First-principles data

| Compound | Case | Functional | Remark | Hydrogen insertion energy referenced to H2 at 0 K, uncorrected [eV] |
|---|---|---|---|---|
| MFM capacitor at V = 0 (film: Pca21 Hf0.5Zr0.5O2 (001), both electrodes: Mo (110)) | 8 cation planes thick, ordered alloy, bcc Mo strained to fit the film, abrupt single-domain model, polarization counted from cubic fluorite, polarized from bottom to top, with one added H atom in the top electrode, one per 79 Å², neutral cell | PBEsol with a finer k-mesh on r2SCAN+rVV10 geometries | not checked against measurements | 0.10 |
| MFM capacitor at V = 0 (film: Pca21 Hf0.5Zr0.5O2 (001), both electrodes: W (110)) | 8 cation planes thick, ordered alloy, bcc W strained to fit the film, abrupt single-domain model, polarization counted from cubic fluorite, polarized from bottom to top, with one added H atom between cation planes 5 and 6 from the bottom, one per 79 Å², neutral cell | PBEsol on r2SCAN+rVV10 geometries | not checked against measurements | 0.81 |